Computed values

According to r2SCAN+rVV10, a free-standing (001) slab of monoclinic (P21/c) ZrO2 with 6 cation layers (2×1 cell, bare, doped with 1 Zn for Zr and 1 O vacancy per 54 Å² cell, dopants in the second cation layer) (remark: not checked against measurements) has a mean effective coordination number of Zn of 4.2, a mean bond length of Zn of 1.984 Å, a mean Bader charge of Zn of 1.33 e, a shortest distance from Zn to O vacancy of 2.98 Å and a mean change in the bond vectors far from the dopants of 0.03 Å.